Simulation summary

[MACE-MPA-0 (machine-learned potential)] Ni3W (Pm-3m): volume = 12.0 Å³/atom
[r²SCAN] Y2InN (yttrium indium nitride) (Cmcm, no. 63), (001)-oriented surface, film thickness 12.0 Å: electron work function = 3.02 eV
[r²SCAN] YSc2In3N6 (yttrium scandium indium nitride) (Pmmm, no. 47), oxygen-for-nitrogen substitution (O_N) (next to 2 In and 4 Sc), substitution level 1/12: lattice constant a = 3.275 Å, b lattice parameter = 4.718 Å, unit-cell edge length c = 9.849 Å, average nearest-neighbor distance at the 6-coordinate dopant site = 2.363 Å, relative change in volume per atom = 0.733 %
[HSE06] Y2CoZn (Fm-3m): density of electronic states g(E) within roughly 0.4 eV on either side of the Fermi level = 0.541 states/eV per atom